crystal & system & theory & remark & standard deviation over sites at the top of the valence band of the formation energy (charge +2) [eV] \\
\hline
self-trapped-hole peroxide state (q = +2) in amorphous InGaZnO4 & Fermi level at the conduction band minimum, against the perfect film & r²SCAN & a learned potential made the glass; not checked against measurements, and a related check on crystals missed & 0.35 \\
peroxide state of self-trapped holes (charge +2) in amorphous In-Zn oxide with cation ratio In:Zn = 1:2 & Fermi level at the conduction band minimum, against the perfect film & DD-PBE0 & a learned potential made the glass; not checked against measurements, and a related check on crystals missed & 0.31 \\